compound & symmetry & system & functional & remark & result \\
\hline
low-density non-crystalline InGaZnO$_4$ (mass density 4.75 g/cm³) & - & O atom (neighbours Ga at 1.85 Å (which has 5 O), Ga at 1.90 Å (5 O), Ga at 1.91 Å (5 O)), pristine, quenched model 5, 1 eV broadening, energies calibrated against the measured ZnO peak & LAK with a full core hole on r²SCAN geometries & not checked against measurements; a learned potential made the glass & absolute height of the 1st of 3 peaks in the oxygen K-edge absorption spectrum 1.23 Mb; X-ray absorption cross-section σ at the 2nd of 3 O K-edge peaks 0.91 Mb; O K-edge XANES peak cross-section (peak 3 of 3) 0.47 Mb \\
SnF$_4$ bulk & I4/mmm & etch reaction SnF4(s) + Htfac(g) → SnF3(tfac)(g) + HF(g) (tfac = trifluoroacetylacetonate) & HSE06-D3(BJ)//r²SCAN+rVV10 & only r2SCAN+rVV10 has a lab check's verdict & overall reaction energy, normalised to the number of atoms removed 1.46 eV \\
the gas-phase protolysis W(OH)Cl4 + H2O → W(OH)2Cl3 + HCl & - & - & ωB97M-V//ωB97X-D3(BJ) & this method missed its lab check on transition metals' reaction enthalpies; strong spin-orbit coupling is left out & reaction enthalpy ΔH$_r$ (298 K) -12.5 kJ mol⁻¹; Gibbs free energy change for the reaction at 100 °C and 1 bar -10.0 kJ mol⁻¹; Gibbs free energy change for the reaction at 200 °C and 1 bar -9.7 kJ mol⁻¹; Gibbs free energy change for the reaction at 300 °C and 1 bar -9.4 kJ mol⁻¹; Gibbs free energy change for the reaction at 400 °C and 1 bar -9.4 kJ mol⁻¹ \\
hydroxylated anatase TiO$_2$ (001) facet with 4.7 singly coordinated OH groups per nm² & - & C atom (in C10H31N5Ta; bonded to 3 H and N; one of 10 alike) of reacted Ta(NMe2)5 (turned into C10H31N5Ta (with H from the slab, on O)), surface coverage 0.78 nm⁻² & PBEsol ΔSCF on r²SCAN+rVV10 geometries & its lab check passed, but had no case like this; the real surface's full reconstruction is left out; other products may be lower & C 1s core-level binding energy (CLBE, from the surface's pre-adsorption vacuum level, aligned to one measured peak) 290.61 eV \\
gaseous Te(tBu)Cl & - & name: (tert-butyl)chlorotellurium & PBE0-D3(BJ)//ωB97X-D3(BJ) & not checked against measurements & ionization energy without geometry relaxation 7.96 eV; ionization energy (adiabatic) 7.87 eV; EA_vert 0.41 eV; adiabatic electron affinity 1.49 eV; vertical detachment energy of the anion 2.52 eV \\
Si$_{0.5}$Ge$_{0.5}$(100)-2×1 passivated with one hydrogen atom per dimer atom & - & recoil ejection of H from the surface, initial kinetic energy 4.046 eV on the highest H atom (1 H-Ge bond to the surface), velocity 50° from the outward normal at a random open azimuth, 1.22 nm² cell, 0 K, one trajectory & r²SCAN molecular dynamics & - & H height change z(3.5 fs) − z(0) 0.53 Å; H height change z(10.19 fs) − z(0) 1.01 Å; H height change z(22.13 fs) − z(0) 1.50 Å; H height change z(38.02 fs) − z(0) 2.01 Å; H height change z(56.94 fs) − z(0) 2.51 Å \\
GaN(10$\bar{1}$0) with one NH$_2$ on each top Ga and one H on each top N, after adsorption of 4.1 HF per nm² & - & surface unit cell of 0.99 nm² & r²SCAN+rVV10 & - & avg. Bader partial charge prior to modification, surface N binding 1 added H -1.31 e; mean Bader charge of surface N bonded to 1 added H, after modification -1.18 e \\
chlorinated α-Al$_2$O$_3$ (0001) surface with 5.1 terminal Cl and 5.1 bridging OH per nm² & - & reaction O-H* + SiCl4 → O-SiCl3* + HCl (first ligand exchange), 1.37 nm² surface cell & rev-vdW-DF2//r²SCAN+rVV10 & r2SCAN+rVV10 missed its lab check on barriers & energy barrier relative to the adsorbed reactants 2.83 eV; energy of the activated complex with the isolated reactants taken as zero 2.60 eV; reverse barrier height measured from the adsorbed product state 0.98 eV; largest energy rise from any state to any later state along the reaction coordinate, including product desorption 2.83 eV \\
C dangling bond (backed by three C, a C on a Si site of the top layer) with B in place of the C near the interface of SiO2 on the polar faces of 4H-SiC (model 4) & - & 1.1 Å inside 4H-SiC from interface 1, SiO$_2$/4H-SiC on the (0001) Si face & HSE06 & one site in one model; not checked against measurements & passivation reaction energy (negative if exothermic) exchanging atoms with α-rhombohedral B and graphite (Fermi level at mid-gap of 4H-SiC) -2.91 eV \\
reactant complex (RC) of the protolysis Sc(OH)$_2$Br(g) + H$_2$O(g) → Sc(OH)$_3$(g) + HBr(g) & - & singlet state & ωB97M-V//ωB97X-D3(BJ) & not checked against measurements & relative enthalpy ΔH at 298 K (isolated reactants taken as zero) -101.0 kJ mol⁻¹ \\
bare (10$\bar{1}$0) face of beta-Si$_3$N$_4$ & - & surface Si atom (bonded to 3 N, and to Ru of the adsorbate; 0.5 Å above the adsorbate-free surface's top heavy atom) beside intact adsorbed RuCp2, surface coverage 0.76 nm⁻² & r²SCAN+rVV10 & - & shortest Si–N bond length 1.71 Å; maximum bond distance r$_{max}$(Si–N) 1.73 Å; Si–Ru(ads) bond length 2.62 Å \\
HfZrO4 & Pc & Al on Zr's site next to Y on Zr's site, polar orthorhombic phase, Hf and Zr in alternate (001) planes, charge -1, spin 1/2, about C1 symmetry, nucleus: O with 1 Al at 2.00 Å, 1 Zr at 2.06 Å and 1 Hf at 2.17 Å, 2.3 Å from the atom with the most spin & r²SCAN on HSE06 geometries & this charge is never the stable one; in a test radical the isotropic part was over 25% off the all-electron value & isotropic ¹⁷O HFCC -58.0 MHz; axial component of the ¹⁷O hyperfine tensor, (A∥ − A$_{iso}$)/2 -41.4 MHz \\